DFT results

We ran SevenNet-l3i5+D3(BJ) (machine-learned potential) on GaAl3O6 in R-3 and found that its average volume per atom is 8.9 A^3/atom.